Computed values

Si2Cl6 adsorbed on dried amorphous SiO2, with strained, exposed Si and 1.4 free OH per nm², coverage 0.69 per nm², intact
functional: ωB97M-V//r2SCAN+rVV10
remark: the same calculation in r2SCAN+rVV10 missed its lab check; one small patch, and a learned potential made the glass; the surface is metastable, as it has a lower form; at best metastable, as a reacted form is lower in r2SCAN+rVV10
E_slab+ads − E_slab − E_ads,free: -0.84 eV

amorphous InGaZnO4 of low density (4.75 g/cm³), Zn atom (bonded to 4 O; 3.02 Å from the defect) at an O vacancy (charge 0; the missing O was bonded to 1 In and 3 Zn; nearest metals Zn at 1.6 Å, In at 1.6 Å, Zn at 2.3 Å, Zn at 3.0 Å and Zn at 3.1 Å)
functional: r²SCAN
remark: not checked against measurements; a learned potential made the glass; includes a lasting rearrangement of the glass; with the core hole its sign may differ
initial-state ΔBE(Zn 1s) vs. the Zn mean in the defect-free film: 0.32 eV
initial-state contribution to the Zn 1s binding energy shift, referenced to the same atom with no defect present: -0.31 eV